Task: estimate the DFT (r2SCAN) result for the (1 0 0) face of Hf (space group Im-3m, No. 229) (terminated by Hf over Hf).
Answer: surface energy 1.64 J/m²

Q: What does DFT (r2SCAN) give for the (01-12) face of Pt3Ru2 (space group R-3m, No. 166) (terminated by Ru over Pt)?
A: The surface energy is 2.37 J/m².

Task: estimate the r2SCAN+rVV10 result for the (0 1 0) face of GaCdAgTe3 (space group Cm, No. 8) (terminated by GaCdAgTe3 over GaCdAgTe3).
Answer: surface energy 0.34 J/m²

Task: estimate the r2SCAN+rVV10 result for the (0 1 0) face of BiAu2Sr2 (space group Cmmm, No. 65) (terminated by a half layer of Bi over Sr).
Answer: surface energy 0.80 J/m²

Task: estimate the DFT (r2SCAN) result for the (010) surface of Ga2Ge2O7 (space group C2/m) (ending in Ga over 2 O).
Answer: surface energy 0.92 J/m²

Q: What does DFT (r2SCAN) give for the (1 0 0) face of AlInAu2Sr (space group P4/nmm, No. 129) (terminated by AlInAu2Sr over AlInAu2Sr)?
A: The surface energy is 0.85 J/m².

Task: estimate the DFT (r2SCAN) result for the (10-10) face of Al2ScF9 (space group P-3m1, No. 164) (terminated by a half layer of F over AlF, 2 F and ScF).
Answer: surface energy 0.86 J/m²

Q: What does DFT (r2SCAN) give for the (10-11) face of Sn3Zr5N (space group P63/mcm, No. 193) (terminated by a half layer of ZrSn over ZrSn and Zr)?
A: The surface energy is 1.64 J/m².